1. MgRuIrGe (F-43m): MS1 (remark: doubtful: it includes the strain energy of another functional's geometry) ΔE$_f$ -0.4 eV per atom
2. Ni$_2$PtSc$_3$ (P4/mmm): DFT (PBEsol) ΔE$_f$ -0.7 eV per atom
3. NaSbSeS (P2/m): DFT (PBEsol) ΔE$_f$ -0.6 eV per atom
4. ordered ScTa$_{0.5}$Nb$_{0.5}$Ge (P-4m2): DFT (PBEsol) ΔE$_f$ -0.7 eV per atom
5. Sn$_3$HfBa$_4$O$_{12}$ (R-3m): DFT (PBEsol) ΔE$_f$ -2.6 eV per atom
6. Fe$_2$MnGe (F-43m): DFT (r2SCAN) (remark: doubtful) ΔE$_f$ -0.1 eV per atom
7. Sn$_2$CuAs$_3$ (Cc): DFT-LDA (remark: doubtful: it includes the strain energy of another functional's geometry) ΔE$_f$ 0.0 eV per atom
8. SnHgPb$_2$Se$_4$ (P2/m): PET-MAD-S 1.6 (machine-learned potential) ΔE$_f$ -0.5 eV per atom
9. ordered LaP$_{0.25}$Sb$_{0.75}$ (Cmmm): DFT (r2SCAN) ΔE$_f$ -1.6 eV per atom
10. BaSrCd2Hg2 (Imm2): PET-OMAD-S (machine-learned potential) ΔE$_f$ -0.4 eV per atom
11. MgCs$_4$P$_2$ (R-3m): WC ΔE$_f$ -0.5 eV per atom
12. WTa$_2$B$_6$ (R-3m): RPA@r2SCAN ΔE$_f$ -0.5 eV per atom
13. monoclinic LaPrAg2O5 (lanthanum praseodymium silver oxide) (Cm, #8): SevenNet-0 (machine-learned potential) ΔE$_f$ -1.9 eV per atom
14. SnAlTi$_6$C$_2$ (Fm-3m): r2SCAN-L ΔE$_f$ -0.6 eV per atom
15. ZrICl (C2/m): PET-OMAD-S+D3(BJ) (machine-learned potential) ΔE$_f$ -1.6 eV per atom
16. AlRh$_2$Mo (P4/mmm): DFT (r2SCAN) ΔE$_f$ -0.7 eV per atom